Computed values

[PBEsol (partly with r²SCAN force constants) + T-matrix and Boltzmann transport] zinc-blende InAs (F-43m), interstitial Zn, charge +2, no free-carrier scattering, 1e20 defects/cm³ (remark: the same calculation in r2SCAN missed its lab check on dopants that give free carriers; the defect's scattering is probably a little low; the host's gap nearly or wholly closes in this functional): mode-averaged phonon-defect scattering rate at 0.5 THz with only the interatomic force constants (IFCs) perturbed = 0.035 ns⁻¹, mode-averaged phonon-defect scattering rate at 1 THz with only the interatomic force constants (IFCs) perturbed = 6.6 ns⁻¹, mode-averaged phonon-defect scattering rate at 1.5 THz with only the interatomic force constants (IFCs) perturbed = 61 ns⁻¹, mode-averaged phonon-defect scattering rate at 2 THz with only the interatomic force constants (IFCs) perturbed = 44 ns⁻¹
[HSE06 (partly with r²SCAN force constants) + T-matrix and Boltzmann transport] bixbyite In2O3 (Ia-3), Pt on In's site, S6-symmetric In site, charge +2, 1 unpaired electron, no free-carrier scattering, 1e20 defects/cm³ (remark: the same calculation in r2SCAN missed its lab check on dopants that give free carriers; the defect's scattering is probably a little low; leaves out scattering by the defect's spin or reorientation): mode-averaged phonon-defect scattering rate at 0.5 THz with only the interatomic force constants (IFCs) perturbed = 0.025 ns⁻¹, mode-averaged phonon-defect scattering rate at 1 THz with only the interatomic force constants (IFCs) perturbed = 0.36 ns⁻¹, mode-averaged phonon-defect scattering rate at 1.5 THz with only the interatomic force constants (IFCs) perturbed = 1.8 ns⁻¹, mode-averaged phonon-defect scattering rate at 2 THz with only the interatomic force constants (IFCs) perturbed = 6.1 ns⁻¹, mode-averaged phonon-defect scattering rate at 3 THz with only the interatomic force constants (IFCs) perturbed = 37 ns⁻¹, mode-averaged phonon-defect scattering rate at 4 THz with only the interatomic force constants (IFCs) perturbed = 63 ns⁻¹